Simulation summary

With HSE06, we obtain for a Ga-for-Zn substitution (Ga$_\text{Zn}$) (site 2 of 2) in intermetallic BaPdZn$_2$ (space group R3m) (1 in 16) a substitution energy of -0.28 eV.